| compound | system | functional | remark | result |
|---|---|---|---|---|
| Ru(0001) (clean surface) | reaction [C6H17N2Si]* + HfI4 → I* + [C6H17N2Si]HfI3* at a full inhibitor layer of bis(dimethylamino)dimethylsilane (bound by SiMe2(NMe2)2 → SiC6H17N2* + ½ H2; 1.9 per nm²), 1.57 nm² cell | optB88-vdW//r²SCAN+rVV10 | not checked against measurements; a higher saddle may lie on the way; an unconfirmed saddle | transition-state energy (relative to the separated reactants) -0.06 eV; activation barrier (from the adsorbed state) 0.57 eV |
| a-Si3N4 slab terminated by NH2 (4.3 nm⁻²) and NH (4.3 nm⁻²) | reaction N-H* + MoF6 → N-MoF5* + HF at a full inhibitor layer of acetic acid (bound by AcOH + NH2* → C2H3O2* + NH3; 4.3 per nm²), 1.16 nm² cell | rev-vdW-DF2//r²SCAN+rVV10 | not checked against measurements; its edge-sharing tetrahedra may be unusually reactive; one patch of a glass that a learned potential made; the slab has a lower form | transition-state energy (relative to the separated reactants) 0.76 eV; activation barrier (from the adsorbed state) 1.20 eV; shift of the transition-state energy by the inhibitor (inhibited less uninhibited surface, each at its best site) 1.13 eV; reaction energy (from the separated reactants to the adsorbed products) -0.52 eV; reaction energy (from the separated reactants to the separated products) -0.09 eV |
| clean (111) surface of Al | reaction MoO2Cl2 → MoOCl2* + O* (dissociative adsorption), 1.10 nm² cell | r²SCAN+rVV10 | this method missed its lab check on barriers; a barrierless path may exist; a higher saddle may lie on the way; a lower path may exist; other bonds change too; the saddle covers only a later part of the step | transition-state energy (relative to the separated reactants) -2.95 eV; reverse barrier 1.14 eV |
| amorphous silicon oxyfluoride (SiOF) whose F atomic fraction is 7% (represented by Si36F8O68) | reaction Si-F + HCl → Si-Cl + HF of one molecule with one Si-F bond, at one 1.58 Å bond picked for a low transition state, with the attacked Si bonded to F at 1.58, O at 1.61, O at 1.61 and O at 1.61 Å, and the leaving F to 1 Si | r²SCAN on r²SCAN+rVV10 geometries | barely checked against measurements; the glass is a bond-switching model; probably about 0.2 eV too low, to judge by coupled cluster on molecules | transition-state energy (relative to the free gas and the empty glass) 1.66 eV; activation barrier (from the molecule's lowest state beside the bond) 1.83 eV |
| amorphous SiO2 with 4.1×10¹⁴ OH/cm² | reaction O-H* + AlMe2(OiPr) → O-AlMe2* + iPrOH (AlMe2(OiPr) = isopropoxodimethylaluminium) at a full inhibitor layer of acetic acid (bound by AcOH + OH* → C2H3O2* + H2O; 3.4 per nm²), less one molecule per cell,, 1.45 nm² cell | ωB97M-V//r²SCAN+rVV10 | not checked against measurements; one patch of a glass that a learned potential made; the slab has a lower form | transition-state energy (relative to the separated reactants) -0.96 eV; activation barrier (from the adsorbed state) 0.47 eV; reaction energy (from the separated reactants to the adsorbed products) -1.94 eV; reaction energy (from the separated reactants to the separated products) -0.85 eV |
| TiN(100) (clean surface) | reaction MoCl5 → MoCl4* + Cl* at a full inhibitor layer of trimethoxy(phenyl)silane (bound by SiPh(OMe)3 → SiC8H11O2* + CH3O*; 1.1 per nm²), 1.78 nm² cell | optB88-vdW//r²SCAN+rVV10 | not checked against measurements; its electronic state is in doubt | transition-state energy (relative to the separated reactants) -5.55 eV; activation barrier (from the adsorbed state) 0.89 eV; shift of the transition-state energy by the inhibitor (inhibited less uninhibited surface, each at its best site) -0.49 eV; reaction energy (from the separated reactants to the adsorbed products) -6.09 eV |
| W(110) (clean surface) | reaction AlMe2(OiPr) → AlC4H10O* + CH3* (AlMe2(OiPr) = isopropoxodimethylaluminium) at a full inhibitor layer of acetylacetone (enol) (bound by Hacac → C5H7O2* + ½ H2; 2.7 per nm²), 1.48 nm² cell | r²SCAN+rVV10 | not checked against measurements; from a constrained structure, not a true saddle | transition-state energy (relative to the separated reactants) 1.16 eV; activation barrier (from the adsorbed state) 1.76 eV; shift of the transition-state energy by the inhibitor (inhibited less uninhibited surface, each at its best site) 4.14 eV |
| amorphous Al2O3 with 7.2×10¹⁴ OH/cm² | reaction O-H* + CoCp(CO)2 → O-Co(CO)2* + CpH (CoCp(CO)2 = dicarbonyl(cyclopentadienyl)cobalt), 1.11 nm² cell | HSE06-D3(BJ)//r²SCAN+rVV10 | r2SCAN+rVV10 missed its lab check on barriers; one patch of a glass that a learned potential made; the slab has a lower form | transition-state energy (relative to the separated reactants) 0.70 eV |
| amorphous WO3 with 4.1 OH per nm² (a model of tungsten's native oxide) | reaction O-[C5H13O2Si]* + Ru(EtCp)2 → O-Ru(EtCp)* + [C5H13O2Si]EtCp (Ru(EtCp)2 = bis(ethylcyclopentadienyl)ruthenium) at a full inhibitor layer of trimethoxy(propyl)silane (bound by Si(nPr)(OMe)3 + H* → SiC5H13O2* + CH4O; 2.0 per nm²), less one molecule per cell,, 1.46 nm² cell | rev-vdW-DF2//r²SCAN+rVV10 | not checked against measurements; from a constrained structure, not a true saddle; one patch of a glass that a learned potential made | transition-state energy (relative to the separated reactants) 4.27 eV; activation barrier (from the adsorbed state) 5.26 eV |
| methylated silica glass (SiCOH) with equal numbers of methyl groups and Si atoms (simulation cell Si22C22O33H66) | reaction Si-CH3 + NH3 → Si-NH2 + CH4 of one molecule with one Si-CH3 bond, lowest found in a search over such bonds | rev-vdW-DF2 on r²SCAN+rVV10 geometries | barely checked against measurements; the glass is a bond-switching model; probably about 0.2 eV too low, to judge by coupled cluster on molecules; the molecule may have easier ways to react | transition-state energy (relative to the free gas and the empty glass) 1.62 eV |
| Cu(111) (clean surface) | reaction Hf(NMe2)4 → C8H23HfN4* + H* (by C-H scission; Hf(NMe2)4 = tetrakis(dimethylamido)hafnium) at a full inhibitor layer of 1-octanethiol (bound by OctSH → C8H17S* + ½ H2; 6.1 per nm²), 1.48 nm² cell | r²SCAN+rVV10 | not checked against measurements; a structure isn't fully relaxed; a surface atom is drawn up, over an unknown barrier; from a constrained structure, not a true saddle; its electronic state is in doubt | transition-state energy (relative to the separated reactants) 4.35 eV; activation barrier (from the adsorbed state) 4.84 eV |
| Mo(110) (clean surface) | reaction [C5H14NSi]* + GaMe3 → Me* + [C5H14NSi]GaMe2* (GaMe3 = trimethylgallium) at a full inhibitor layer of (dimethylamino)trimethylsilane (bound by SiMe3(NMe2) → SiC5H14N* + ½ H2; 2.0 per nm²), 1.54 nm² cell | rev-vdW-DF2//r²SCAN+rVV10 | not checked against measurements; from a constrained structure, not a true saddle | transition-state energy (relative to the separated reactants) 0.36 eV; activation barrier (from the adsorbed state) 0.71 eV |
| amorphous HfO2 with 6.7×10¹⁴ OH/cm² | reaction MoCl5 → MoCl4* + Cl*, 1.19 nm² cell | rev-vdW-DF2//r²SCAN+rVV10 | r2SCAN+rVV10 missed its lab check on barriers; one patch of a glass that a learned potential made; other bonds change too | transition-state energy (relative to the separated reactants) -2.16 eV |
| a-Si4O5N2 | reaction Si-O + NH3 → Si-NH2 + H-O of one molecule with one Si-O bond, at one 1.61 Å bond picked as typical, with the attacked Si bonded to 3 O and 1 N, and the leaving O to 2 Si at an angle of 131° to the bond | rev-vdW-DF2 on r²SCAN+rVV10 geometries | barely checked against measurements; a learned potential made the glass; probably about 0.2 eV too low, to judge by coupled cluster on molecules; the attacked bond doesn't fully break | transition-state energy (relative to the free gas and the empty glass) 2.03 eV; activation barrier (from the molecule's lowest state beside the bond) 1.75 eV |
| Pt(111) (clean surface) | reaction [C2H4O]H* + MoO2Cl2 → [C2H4O]MoO2Cl* + HCl at a full inhibitor layer of ethanol (bound by EtOH → C2H5O* + ½ H2; 4.2 per nm²), 1.67 nm² cell | optB88-vdW//r²SCAN+rVV10 | not checked against measurements; an unconfirmed saddle; the reference layer relaxed to a lower form | transition-state energy (relative to the separated reactants) -0.14 eV; activation barrier (from the adsorbed state) 0.40 eV |
| a-MgAl2O4 | reaction Mg-O + H2O → Mg-OH + H-O of one molecule with one Mg-O bond, at one 2.08 Å bond picked as typical, with the attacked Mg bonded to 5 O, and the leaving O to 1 Al and 3 Mg at angles of 89°, 109° and 128° to the bond | r²SCAN on r²SCAN+rVV10 geometries | barely checked against measurements; a learned potential made the glass; other bonds change too; probably about 0.2 eV too low, to judge by coupled cluster on molecules; the search is unsure in glasses with a metal | transition-state energy (relative to the free gas and the empty glass) 1.43 eV |
| hydroxylated m-ZrO2(-111) with 4.5 bridging OH/nm² | reaction O-H* + Ru(EtCp)2 → O-Ru(EtCp)* + EtCpH (Ru(EtCp)2 = bis(ethylcyclopentadienyl)ruthenium) at a full inhibitor layer of butanal (bound by butanal + H* → C4H9O*; 3.0 per nm²), 1.33 nm² cell | r²SCAN+rVV10 | not checked against measurements; from a constrained structure, not a true saddle | transition-state energy (relative to the separated reactants) 3.20 eV; activation barrier (from the adsorbed state) 3.92 eV; shift of the transition-state energy by the inhibitor (inhibited less uninhibited surface, each at its best site) 2.41 eV |
| amorphous SiO2 network averaging 1/6 OH group per Si atom (model stoichiometry Si36O75H6) | reaction Si-OH + H2O → Si-OH + H2O of one molecule with one Si-OH bond, at one 1.6 Å bond picked as typical, with the attacked Si bonded to 4 O, and the leaving O to 1 H and 1 Si at an angle of 126° to the bond | rev-vdW-DF2 on r²SCAN+rVV10 geometries | barely checked against measurements; the glass is a bond-switching model; probably about 0.2 eV too low, to judge by coupled cluster on molecules | transition-state energy (relative to the free gas and the empty glass) 0.83 eV |
| BPSG dielectric containing three boron and two phosphorus atoms per 14 silicon atoms (represented by Si28B6P4O75) | reaction B-O + HF → B-F + H-O of one molecule with one B-O bond, at one 1.36 Å bond picked as typical, with the attacked B bonded to 3 O, and the leaving O to 1 B and 1 Si at an angle of 124° to the bond | PBE0-D3(BJ) on r²SCAN+rVV10 geometries | barely checked against measurements; the glass is a bond-switching model; probably about 0.2 eV too low, to judge by coupled cluster on molecules; the attacked bond doesn't fully break | transition-state energy (relative to the free gas and the empty glass) 0.99 eV; activation barrier (from the molecule's lowest state beside the bond) 1.33 eV |
| amorphous Ta2O5 with 4.7×10¹⁴ OH/cm² | reaction O-[C4H12NSi]* + MoO2Cl2 → O-MoO2Cl* + [C4H12NSi]Cl at a full inhibitor layer of bis(dimethylamino)dimethylsilane (bound by SiMe2(NMe2)2 + H* → SiC4H12N* + C2H7N; 3.1 per nm²), less one molecule per cell,, 1.27 nm² cell | optB88-vdW//r²SCAN+rVV10 | not checked against measurements; one patch of a glass that a learned potential made; the slab has a lower form | transition-state energy (relative to the separated reactants) 0.89 eV; activation barrier (from the adsorbed state) 1.47 eV; reaction energy (from the separated reactants to the adsorbed products) -0.17 eV; reaction energy (from the separated reactants to the separated products) 0.04 eV |